First-principles data

r2SCAN with spin–orbit coupling run on tetragonal FK2RbTe (P4/mmm, tetragonal) finished: r2SCAN gap with SOC = 2.75 eV
r2SCAN with spin–orbit coupling run on triclinic Ag2F8PdSn (P-1, triclinic) finished: r2SCAN gap with SOC = 1.31 eV
r2SCAN with spin–orbit coupling run on rhombohedral InPoSi (R-3m, rhombohedral) finished: r2SCAN gap with SOC = 0.00 eV
r2SCAN with spin–orbit coupling run on orthorhombic La2OSe2 (Cmc21, orthorhombic) finished: r2SCAN gap with SOC = 2.23 eV